* dhcp cobalt: r2SCAN meta-GGA E_f 0.02 eV per atom; vs experimental value: Co (face-centered cubic, Fm-3m): formation enthalpy = 0.11 kcal/mol (298 K, relative to hexagonal Co)
* SnP4O11 (P21/c): r2SCAN meta-GGA E_hull 44 meV/atom, cohesive energy 5.10 eV per atom, volumetric mass density 2.81 g/cm^3, heat of formation with spin-orbit effects included -2.094 eV per atom
* Ti3Rh2Zn3 (P-62m): r2SCAN meta-GGA reflectivity (450 nm) 51 %, reflectivity (550 nm) 55 %, reflectivity (633 nm) 61 %, reflectivity (650 nm) 60 %
* SrCa7Mn6Ti2O23 (P1): r2SCAN+U (remark: metallic, and in good metals electrons carry most of the heat) B/G 2.00, longitudinal speed of sound 7.96 km/s, sound velocity vT (shear mode) 4.36 km/s, mean acoustic wave velocity 4.86 km/s, Debye temperature (ΘD) 649 K, amorphous limit of the lattice thermal conductivity 1.9 W m⁻¹ K⁻¹
* BaSc(BO3)2 (C2/c): r2SCAN meta-GGA μ_0M_s 0.087 T
* La4Ni2InGe4 (C2/m): r2SCAN meta-GGA mean atomic volume 22.8 Å^3/atom
* Ce5AcN6 (C2/m): r2SCAN meta-GGA calculated fundamental gap including spin–orbit effects 0.00 eV
* C4H12FNO4Os (Aem2): r2SCAN+rVV10 number of 2p electrons per nitrogen atom in filled states 3.7, centroid of the occupied N 2p PDOS (E_VBM = 0) -7.08 eV, number of 1s electrons per hydrogen atom in filled states 0.8, centroid of the occupied H 1s PDOS (E_VBM = 0) -4.90 eV, number of 5d electrons per osmium atom in filled states 4.5, centroid of the occupied Os 5d PDOS (E_VBM = 0) -5.19 eV
* Ca3Pt2Si4 (C2/m): r2SCAN meta-GGA compression modulus 85 GPa
* La3RuAl3Si2 (P-62m): r2SCAN meta-GGA bare intraband plasma frequency ħω_p 2.75 eV, smallest principal value of unscreened ħω_p 2.56 eV, lowest bulk plasmon energy 13.83 eV, opaque-surface solar absorptance α_sol 50 %, fraction of daylight transmitted by a 10-nm-thick film 18 %, hyperbolic window width 0.00 eV
* ordered YbIn1.5Ga0.5 (P3m1): r2SCAN meta-GGA reflectivity (450 nm) 61 %, reflectivity (550 nm) 66 %, reflectivity (633 nm) 60 %, reflectivity (650 nm) 58 %
* Ca2Mn(BO3)2 (P-1): r2SCAN + spin-orbit coupling magnetocrystalline anisotropy constant 0.0083 MJ/m³, magnetic anisotropy energy (MAE) 0.0062 meV per magnetic atom